DFT results

B1-phase ZnO with Al occupying 8.33% of the cation sites and 4.17% of the cation sites vacant for charge compensation, unstressed, disorder represented by a single Zn₄₂Al₄O₄₈ quasirandom cell; r²SCAN+rVV10; ECN of Zn 5.8; average length of bonds to Zn 2.116 Å; ECN of Al 5.9; average length of bonds to Al 1.937 Å; ECN of O 5.5; average length of bonds to O 2.092 Å
layered hexagonal (held flat) ZnO with Be on 8.33% of the cation sites, clamped to the wurtzite phase's (0001) plane at +1% biaxial strain, one quasi-random Zn44Be4O48 cell; r²SCAN+rVV10; ECN of Zn 3.4; average length of bonds to Zn 1.909 Å; ECN of Be 3.0; average length of bonds to Be 1.559 Å; ECN of O 3.0; average length of bonds to O 1.836 Å
wz-ZnS with a cation-site Ca concentration of 4.17%, unstressed, disorder represented by a single Zn₄₆Ca₂S₄₈ quasirandom cell; r²SCAN+rVV10; ECN of Zn 4.0; average length of bonds to Zn 2.330 Å; ECN of Ca 4.0; average length of bonds to Ca 2.630 Å; ECN of S 3.9; average length of bonds to S 2.335 Å